compound; symmetry; method; bulk modulus B_0 [GPa]
trigonal Bi4P2S3; P-3m1; PET-MAD-S 1.6+D3(BJ) (machine-learned potential); 45
Sr4SnSi2GeO12; P1; PBEsol; 64
Ag2CoAl3; P4/mmm; PBEsol; 129
monoclinic ClCsI3KPd; Pm; SevenNet-l3i5 (machine-learned potential); 7
Na2CdZn3AlGaS8; P1; PBEsol; 58
cubic CdPt4Sc; F-43m; HSE06; 190
tetragonal Co2La2PbSi; P4mm; MACE-MPA-0 (machine-learned potential); 59
trigonal BeKLiTe2; P3m1; LDA+U; 32
tetragonal CoFeNi5Pt; P4/mmm; PBEsol; 230
orthorhombic GaRuSc; Cmcm; MACE-MPA-0 (machine-learned potential); 89
triclinic BrClHg2I4; P1; rVV10; 13
triclinic Cu4SSe7Sn2Zn2; P1; PBEsol; 67